1. bare Mo(110), AlCl3 adsorbed on a full inhibitor layer of aniline (bound by aniline → C6H6N* + ½ H2; 2.6 per nm²), less one molecule per cell,, 1.54 nm² cell: r2SCAN+rVV10 shortest distance from the molecule's Cl to the surface's Mo 2.65 Å, shortest distance from the molecule's Al to the surface's Mo 2.58 Å, height of the precursor's Al relative to the undisturbed layer's topmost non-H atom -0.1 Å, Q_Bader(adsorbate) -0.53 e